Simulation summary

When Mg₄ZnCdO₆ (space group C2) is calculated with PBEsol+D3(BJ) (remark: doubtful: it includes the strain energy of another functional's geometry), the excess enthalpy over a mechanical mixture of C2/c Mg₂ZnO₃ and C2/c Mg₂CdO₃ is 9.720 meV per atom.